Simulation summary

formula; functional; remark; result
NiGe/AlSb (001) metal-semiconductor junction; r2SCAN; -; interface energy 0.827 J/m²
P4/mmm TiAlN2(001) [rock salt (100)] on P63/mmc Mg(10-10); r2SCAN+rVV10; -; "work of separation 1.30 J/m²; shortest distance across 2.22 Å; contact potential -1.93 eV"
Si (110) (Fd-3m) with a SrNb2O6 (010) (P21/c) overlayer; r2SCAN+rVV10 with HSE06 band edges; -; "valence offset (film less substrate) -3.81 eV; conduction offset (film less substrate) -0.413 eV"
Yb (111) (Fm-3m)/YF3 (101) (Pnma) interface; r2SCAN+rVV10; this method failed a lab check: work of separation; work of separation 0.728 J/m²